* freestanding HfO2 membrane with (100) faces and 6 cation layers, derived from the polar oIII polymorph (Pca2_1), polar axis c, with 1 × (3 O replaced by 2 N) on each face per 25 Å² cell: r²SCAN+rVV10 (remark: not checked against measurements) surface stress along the cell's 5.01 Å edge (positive if tensile) -2.78 N/m, surface stress perpendicular to the cell's 5.01 Å edge (positive if tensile) -1.62 N/m, magnitude of the shear surface stress along the cell's 5.01 Å edge 4.94 N/m